Simulation summary

Formula  Space group  Case  Functional  Result
Sc2TeS  R3m  -  Boltzmann transport at a constant relaxation time (r2SCAN's bands fitted to HSE06's, with spin-orbit coupling)  Seebeck coefficient S at room temperature and zero doping -69 uV/K; inertial (conductivity) effective mass at room temperature with 10²⁰ electrons/cm³ 0.29 m_0; Seebeck coefficient at room temperature and an electron concentration of 10²⁰ cm⁻³ in the constant relaxation time approximation -76 uV/K; conductivity effective mass at a hole concentration of 10²⁰ cm⁻³ and 300 K 0.37 m_0; constant-relaxation-time thermoelectric power for 10²⁰ holes/cm³ at room temperature -50 uV/K; Fermi surface complexity factor at room temperature for an electron concentration of 10²⁰ cm⁻³ 17.3
LaScNi2Bi2  P-4m2  temperature: 300, bands: hse06  Boltzmann transport at a constant relaxation time (r2SCAN's bands fitted to HSE06's, with spin-orbit coupling)  Seebeck coefficient S at room temperature and zero doping 32 uV/K
HfSTe  C2/m, no. 12  temperature: 300, bands: hse06  Boltzmann transport at a constant relaxation time (r2SCAN's bands fitted to HSE06's, with spin-orbit coupling)  Seebeck coefficient S at room temperature and zero doping 4 uV/K